Simulation summary

Within DFT (PBEsol), Mg4TaNbN6 (space group Cm) (at 7.5 GPa) (remark: without LO-TO splitting) is found to have a highest Γ-point phonon frequency of 836 cm-1.
Within DFT (PBEsol), InVSe2 (space group P-6m2) (+2.25% shear strain between [0001] and [1-100]) (remark: without LO-TO splitting) is found to have a highest Γ-point phonon frequency of 384 cm-1.
In2BiSbSe4 (space group P2/m) (-0.8% biaxial strain in the (001) plane) was studied in DFT (r2SCAN) (remark: without LO-TO splitting), where its highest Γ-point phonon frequency equals 138 cm-1.
Within hybrid DFT (HSE06), SrPt2Cu3 (space group P6/mmm) (remark: without LO-TO splitting) is found to have a highest Γ-point phonon frequency of 224 cm-1.
Within DFT (PBEsol), Sr3Ca3GeO8 (space group C2/m) (+3% biaxial strain in the (001) plane, other dimensions held) (remark: without LO-TO splitting) is found to have a highest Γ-point phonon frequency of 496 cm-1.
Within DFT (r2SCAN), BaWAs3 (space group C2/m) (at 4.5 GPa) (remark: without LO-TO splitting) is found to have a highest Γ-point phonon frequency of 306 cm-1.
Cu2Sb-type MnAlGe (space group P4/nmm) (at 10 GPa) was studied in hybrid DFT (HSE06) (remark: doubtful; without LO-TO splitting), where its highest Γ-point phonon frequency equals 376 cm-1.
Within DFT (PBEsol), BaMg5P4 (space group P-3m1) (remark: without LO-TO splitting) is found to have a highest Γ-point phonon frequency of 344 cm-1.
Mg6AgGa (space group I4/mmm) was studied in SevenNet-0 (machine-learned potential) (remark: without LO-TO splitting), where its highest Γ-point phonon frequency equals 204 cm-1.
Ta3W3N4 (space group P4mm) was studied in DFT (PBEsol) (remark: without LO-TO splitting), where its highest Γ-point phonon frequency equals 610 cm-1.
Ca3AlGa2Si2NbO14 (space group C2) (+1% uniaxial strain along [100]) was studied in DFT (PBEsol) (remark: without LO-TO splitting), where its highest Γ-point phonon frequency equals 974 cm-1.
Within hybrid DFT (HSE06), HfNbSnC (space group P-3m1) (remark: without LO-TO splitting) is found to have a highest Γ-point phonon frequency of 633 cm-1.
Within DFT (PBEsol), Ge2CN4 (space group Aea2) (remark: without LO-TO splitting) is found to have a highest Γ-point phonon frequency of 2233 cm-1.
CuGaSnTe4 (space group I-4) was studied in DFT (PBEsol) (remark: without LO-TO splitting), where its highest Γ-point phonon frequency equals 201 cm-1.
Within hybrid DFT (HSE06), AgNi2Ga (space group P4/mmm) (remark: without LO-TO splitting) is found to have a highest Γ-point phonon frequency of 250 cm-1.
Within PET-OMat-S (machine-learned potential), GaAl5P5As (space group Cm) (remark: without LO-TO splitting) is found to have a highest Γ-point phonon frequency of 434 cm-1.